F at the Σ5 (210)[001] symmetric tilt grain boundary in fcc Cu, one solute atom per 0.86 nm² | RPBE (remark: the same calculation in r2SCAN missed its lab check) | ΔE_seg for the most stable segregation site, bulk Cu substitutional reference (negative = attractive) -0.97 eV